Calculated properties

DFT-PBE predicts that TiO$_2$-II has a harmonic mean of the directional hole effective masses of 1.534 m_e. When TiO2 (anatase, I41/amd) is measured, the hole mass is 0.8 m_e (298 K).

DFT-PBEsol gives ScCu$_3$In$_2$O$_6$ (C2/m) (+1.6% (001) biaxial strain) (remark: doubtful) a harmonic mean of the directional hole effective masses of 2.558 m_e.

DFT-PBE gives HfTi3O8 (Pm) (remark: doubtful) a harmonic mean of the directional hole effective masses of 5.033 m_e.

PBE+D3(BJ) predicts that Sn4S7Se (P3m1) (+3% uniaxial strain along [0001]) has a harmonic mean of the directional hole effective masses of 0.504 m_e, an E(ε) − E(0) of 1.491 meV atom⁻¹ and a uniaxial stress σ (positive in tension) of 0.713 GPa.

vdW-DF-C09 predicts that Bi$_2$CoAlO$_6$ (R3) has a harmonic mean of the directional hole effective masses of 1.866 m_e.

DFT-PBEsol predicts that Sr$_2$HfSnO$_6$ (P4/m) has a harmonic mean of the directional hole effective masses of 1.105 m_e, a polycrystalline shear modulus in the Voigt-Reuss-Hill approximation of 96.43 GPa, an aggregate Young's modulus Y (VRH) of 241.1 GPa, a stiffness matrix element C11 of 260.1 GPa and a stiffness matrix element C12 of 98.32 GPa.

LAK predicts that LiScF$_4$ (R$\bar{3}$m) (+3% shear, axes [0001] and [1$\bar{1}$00]) (remark: doubtful) has a harmonic mean of the directional hole effective masses of 2.462 m_e.

DFT-PBE predicts that Lu2CdSe4 (Fd-3m) (+0.5% biaxial strain in the (110) plane) has a harmonic mean of the directional hole effective masses of 0.288 m_e, an E(ε) − E(0) of 0.549 meV atom⁻¹ and a mean in-plane stress σ$_∥$ (positive = tensile) of 0.477 GPa.

PBEsol+D3(BJ) predicts that CaMgCd2Cl8 (P2/m) (+3.38% shear strain between [010] and [100]) (remark: doubtful) has a harmonic mean of the directional hole effective masses of 1.561 m_e.

DFT-PBEsol gives BaSc$_2$ZrO$_6$ (P2$_1$/c) (remark: doubtful) a harmonic mean of the directional hole effective masses of 2.721 m_e.

DFT-PBE gives Ge$_3$Si$_3$N$_8$ (R$\bar{3}$m) (ε$_{biax}$ = +1.5% in the (0001) plane, all other strains zero) a harmonic mean of the directional hole effective masses of 0.844 m_e, an E(ε) − E(0) of 7.890 meV atom⁻¹ and a mean in-plane stress σ$_∥$ (positive = tensile) of 9.474 GPa.

DFT-PBEsol gives YAs3O8 (Cm) a harmonic mean of the directional hole effective masses of 2.006 m_e.

rev-vdW-DF2 predicts that AlB$_3$N$_4$ (Pmm2) (remark: doubtful) has a harmonic mean of the directional hole effective masses of 1.111 m_e.

PBE+D3(BJ) gives Ga$_4$SeS$_3$ (P3m1) a harmonic mean of the directional hole effective masses of 0.349 m_e.

DFT-PBEsol predicts that Cs$_2$Pb$_2$Br$_3$I$_3$ (Pmmm) (0.5 GPa) has a harmonic mean of the directional hole effective masses of 0.108 m_e.

vdW-DF-cx gives Cu$_4$InGa$_3$O$_8$ (P$\bar{3}$m1) (remark: doubtful) a harmonic mean of the directional hole effective masses of 1.598 m_e.

DFT (LDA) gives Ba$_4$Y$_2$ScSbSe$_{10}$ (Cm) a harmonic mean of the directional hole effective masses of 1.979 m_e.

mBJ predicts that Mg$_2$TiSiO$_6$ (R3) (remark: doubtful) has a harmonic mean of the directional hole effective masses of 2.034 m_e.

SCAN predicts that Na$_2$BiSbO$_6$ (R3) (+0.5% (0001) biaxial strain) (remark: doubtful: the cell isn't fully relaxed) has a harmonic mean of the directional hole effective masses of 5.707 m_e, an E(ε) − E(0) of 0.461 meV atom⁻¹ and a mean in-plane stress σ$_∥$ (positive = tensile) of 1.279 GPa.

DFT (LDA) gives Y2GaAl3N6 (P3m1) a harmonic mean of the directional hole effective masses of 0.554 m_e, a polycrystalline shear modulus in the Voigt-Reuss-Hill approximation of 114.5 GPa, an aggregate Young's modulus Y (VRH) of 292.8 GPa, a stiffness matrix element C11 of 397.2 GPa and a stiffness matrix element C12 of 147.8 GPa.

DFT-PBEsol predicts that Al5PAs2Sb2 (Imm2) has a harmonic mean of the directional hole effective masses of 0.307 m_e.

DFT (LDA) gives CdZnAl4O8 (F-43m) (+4.5% uniaxial strain along [110]) (remark: doubtful) a harmonic mean of the directional hole effective masses of 0.871 m_e.

DFT-PBE gives TlO$_4$Cl (F$\bar{4}$3m) (+3% (001) biaxial strain) (remark: doubtful) a harmonic mean of the directional hole effective masses of 3.541 m_e.

DFT-r2SCAN gives LuGaO$_3$ (P6$_3$/mmc) (lattice fixed to that of LuAlO$_3$) a harmonic mean of the directional hole effective masses of 1.204 m_e.

GLLB-SC gives HgBe$_3$S$_4$ (P3m1) a harmonic mean of the directional hole effective masses of 0.793 m_e.

revPBE gives Pb$_3$ZrTi$_2$O$_9$ (Pm) (remark: doubtful) a harmonic mean of the directional hole effective masses of 0.531 m_e.

DFT-PBE predicts that Al$_3$GaAs$_4$ (P$\bar{4}$3m) (+1.5% (111) biaxial strain) has a harmonic mean of the directional hole effective masses of 0.170 m_e, an E(ε) − E(0) of 4.800 meV atom⁻¹ and a mean in-plane stress σ$_∥$ (positive = tensile) of 2.140 GPa.

DFT-PBEsol predicts that MgBeZn$_2$S$_4$ (R3m) (+1.2% [1$\bar{1}$00] uniaxial strain) has a harmonic mean of the directional hole effective masses of 0.515 m_e.

DFT (LDA) predicts that α-quartz SiO$_2$ (4.5 GPa) (remark: doubtful) has a harmonic mean of the directional hole effective masses of 3.467 m_e.

optB88-vdW predicts that AsSbSe$_2$Te (R3m) has a harmonic mean of the directional hole effective masses of 0.200 m_e.

DFT-PBE gives InGaAlN$_3$ (Cm) (+3.38% shear, axes [001] and [010]) a harmonic mean of the directional hole effective masses of 0.358 m_e, an E(ε) − E(0) of 4.134 meV atom⁻¹ and a shear stress component of 3.075 GPa.

DFT-PBE predicts that ScInAl2O6 (R3) (-1.5% uniaxial strain along [0001]) (remark: doubtful) has a harmonic mean of the directional hole effective masses of 1.062 m_e.